When the reaction Co(EtCp)2* → Co(EtCp)* + (EtCp)* on Si-terminated CoSi2(111) precovered with 5.4 Cl per nm² (1.49 nm² cell) is calculated with r²SCAN+rVV10//rev-vdW-DF2 (remark: the same calculation in rev-vdW-DF2 missed its lab check on clean surfaces' barriers; the saddle has no imaginary mode on a rigid slab; DFT didn't follow the whole path; the saddle is mainly another motion than the bond's breaking; the clean surface's value is doubtful), the transition-state destabilisation relative to the clean surface, both energies referenced to the gas (positive = less stable) is -0.28 eV.

When the reaction H2O* → OH* + H* on Mo(110) precovered with 8.9 Cl per nm² (1.12 nm² cell) is calculated with RPBE//rev-vdW-DF2 (remark: the barrier may be too high, as the path starts above the reactants' lowest state; the layer rearranges into a higher form than its reference, and a lower one may exist; it binds differently on the clean surface), the transition-state destabilisation relative to the clean surface, both energies referenced to the gas (positive = less stable) is 1.48 eV.

When the reaction Ir(MeCp)(cod)* → Ir(cyclo[C(CH2)CHCHCHCH])(cod)* + H* on Ir(211) precovered with 7.7 NH per nm² (1.82 nm² cell, cod: 1,5-cyclooctadiene) is calculated with RPBE//rev-vdW-DF2 (remark: it binds differently on the clean surface), the transition-state destabilisation relative to the clean surface, both energies referenced to the gas (positive = less stable) is 2.45 eV.

When the reaction CH3CH2OH* → CH3CHOH* + H* on Ru(0001) precovered with 1.3 DMPD per nm² (1.59 nm² cell, dmpd: 2,4-dimethylpentadienyl) is calculated with r²SCAN+rVV10//rev-vdW-DF2 (remark: the same calculation in rev-vdW-DF2 missed its lab check on clean surfaces' barriers; the clean surface's cell may differ in width), the transition-state destabilisation relative to the clean surface, both energies referenced to the gas (positive = less stable) is 0.21 eV.

When the reaction Cu(P(CH3)3)(acac)* → Cu(P(CH3)3)* + acac* on Al-terminated θ-CuAl2(001) precovered with 8.2 O per nm² (1.83 nm² cell, acac: acetylacetonate) is calculated with r²SCAN+rVV10//rev-vdW-DF2 (remark: the same calculation in rev-vdW-DF2 missed its lab check on clean surfaces' barriers; the layer has a lower arrangement that the search missed; the saddle has no imaginary mode on a rigid slab; the surface itself rearranges; counts from the reactant's rearranged layer; the search may have missed a lower arrangement of the layer; the saddle is mainly another motion than the bond's breaking; it binds differently on the clean surface; the clean surface's cell may differ in width; the clean surface's value is doubtful), the transition-state destabilisation relative to the clean surface, both energies referenced to the gas (positive = less stable) is -0.46 eV.

We ran rev-vdW-DF2 on the reaction Al(CH3)2Cl* → Al(CH3)2* + Cl* on Al-terminated γ-TiAl(110) precovered with 6.6 I per nm² (1.37 nm² cell) (remark: this method missed its lab check on clean surfaces' barriers; the surface itself rearranges; the layer rearranges into a higher form than its reference, and a lower one may exist; may include a further rebuilding of the surface; it binds differently on the clean surface) and found that its transition-state destabilisation relative to the clean surface, both energies referenced to the gas (positive = less stable) is 0.92 eV.

When the reaction Rh(CH2CHCHCH2)(Cp)* + O* → Rh(cyclo[CCHCHCHCH])(CH2CHCHCH2)* + OH* on Rh(111) precovered with 10.2 O per nm² (1.57 nm² cell) is calculated with rev-vdW-DF2 (remark: this method missed its lab check on clean surfaces' barriers; the barrier may be too high, as the path starts above the reactants' lowest state; the clean surface's cell may differ in width; it binds differently on the clean surface), the transition-state destabilisation relative to the clean surface, both energies referenced to the gas (positive = less stable) is 2.50 eV.

When the reaction Sc(MeCp)3* → Sc(MeCp)2* + (MeCp)* on Al/Sc-terminated Al3Sc(111) precovered with 15.3 Al per nm² (2.03 nm² cell) is calculated with RPBE//rev-vdW-DF2 (remark: the barrier may be too high, as the path starts above the reactants' lowest state; only an estimate, as no saddle converged; the clean surface's value is doubtful), the transition-state destabilisation relative to the clean surface, both energies referenced to the gas (positive = less stable) is 0.33 eV.

When the surface reaction SiH2I2(a) → SiHI2(a) + H(a) on the Si termination of Mo3Si(110) in the presence of 8.9 preadsorbed Si atoms per nm² (1.35 nm² cell) is calculated with r²SCAN+rVV10//rev-vdW-DF2 (remark: the same calculation in rev-vdW-DF2 missed its lab check on clean surfaces' barriers; DFT didn't follow the whole path; it binds differently on the clean surface), the transition-state destabilisation relative to the clean surface, both energies referenced to the gas (positive = less stable) is 1.37 eV.

We ran RPBE//rev-vdW-DF2 on Cl transfer to the surface (Ta(CH3)3Cl2* → Ta(CH3)3Cl* + Cl*) on the Al-terminated Al3Ta(110) slab with a preadsorbed Ta layer of 17.9 atoms nm⁻² (1.4 nm² cell) (remark: it binds differently on the clean surface) and found that its transition-state destabilisation relative to the clean surface, both energies referenced to the gas (positive = less stable) is -4.16 eV.

We ran r²SCAN+rVV10//rev-vdW-DF2 on SiHCl3* → SiHCl2* + Cl* on a NiSi(111) slab (Ni/Si-terminated) with a preadsorbed Cl coverage of 6.9 nm⁻² (1.16 nm² cell) (remark: the same calculation in rev-vdW-DF2 missed its lab check on clean surfaces' barriers; the layer rearranges into a higher form than its reference, and a lower one may exist; the clean surface was searched harder than the layer; it binds differently on the clean surface) and found that its transition-state destabilisation relative to the clean surface, both energies referenced to the gas (positive = less stable) is 1.41 eV.

We ran r²SCAN+rVV10//rev-vdW-DF2 on the reaction TiBr4* → TiBr3* + Br* on Al-terminated Al3Ti(110) precovered with 17.1 H per nm² (1.4 nm² cell) (remark: the same calculation in rev-vdW-DF2 missed its lab check on clean surfaces' barriers; the layer rearranges into a higher form than its reference, and a lower one may exist; the search may have missed a lower arrangement of the layer; it binds differently on the clean surface; the clean surface's value is doubtful) and found that its transition-state destabilisation relative to the clean surface, both energies referenced to the gas (positive = less stable) is 1.38 eV.